With LAK ΔSCF on r2SCAN geometries, we obtain for a Zn atom (neighbours O at 1.87, 2.00 and 2.12 Å; H at 1.64 Å; nearest metal Ga at 2.95 Å; 1.64 Å from the defect) at interstitial H (charge -1; as H on metal; nearest metals Zn at 1.6 Å, In at 2.1 Å, Ga at 2.3 Å, Ga at 2.9 Å and Ga at 3.0 Å) in a-InGaZnO4 obtained at a quenching rate of 270 K ps⁻¹ (remark: not checked against measurements; a learned potential made the glass; usually not the lowest form at this charge; without the cell's charged background, about 0.2 eV higher per unit of positive charge) a core-level Zn 2p binding-energy shift (relative to its element's mean in the defect-free film) of 0.01 eV.